GGA-PBEsol run on Ga2AlAs3 (P3m1), neutral Ga vacancy (site 1 of 4), 36-atom cell (remark: doubtful) finished: calculated widest gap near the Fermi level = 0.316 eV
HSE run on Hf6Zn4InPb (I4/mmm) finished: volume = 19.6 Å³ per atom
r2SCAN+rVV10 run on A15 Cr3Si, manganese substitutional on silicon (Mn_Si), 1 out of 8 finished: substitution energy = 2.06 eV
PET-MAD-S 1.6 (machine-learned potential) run on ZrTa2WC4 (I-4m2), (100) slab, 4.5 Å slab finished: surface energy = 1.54 J/m²
r²SCAN run on Mg3Cd2Zn3S8 (Pm), neutral vacancy on the zinc sublattice (V_Zn) (site 2 of 3), 32-atom host supercell (remark: doubtful: the cell, or its vacuum, may be too small for this result) finished: mean outward shift of the defect site's first shell of neighbours = 0.380 Å, largest shift of a host atom = 0.976 Å
r²SCAN run on Gd2S3 (Pnma), (001) slab, 7.5 Å slab finished: largest spin moment on one atom = 6.780 μB
LDA run on Hf2PdGe2 (P4/mbm), (100) slab, 9.8 Å slab finished: work function = 3.90 eV
rev-vdW-DF2 run on BaGa3Al (I4mm), (100) slab, 13.6 Å slab finished: calculated band gap = 0.00 eV
HSE run on ScPd2Pb (Fm-3m), (110) slab, 4.7 Å slab finished: work function = 3.83 eV
HSE run on WRh2 (I41/amd), (001) surface, 5.7 Å film finished: calculated band gap = 0.00 eV
N12 run on RbNa4I5 (C2/m), (100) surface, 13.4 Å film finished: ionization potential = 5.59 eV
GGA-PBEsol run on Y3Co2Ni (P4/mmm), (110) slab, 9.4 Å slab finished: surface energy = 1.36 J/m²